Computed values

Q: What does r2SCAN molecular dynamics give for the recoil ejection of OH from the surface of hydroxylated α-Al2O3(0001), with 15.3 bridging OH per nm² (whole OH group kicked along the outward surface normal, 2 O–Al bonds to the surface, group's O atom 0.86 Å below the topmost atom, 1.37 nm² cell, 0 K) (remark: not checked against measurements; the fragment may still share charge with the slab where its flight was stopped)?
A: The estimated final outward KE of escaped OH following a recoil of 8.56 eV is 0.07 eV.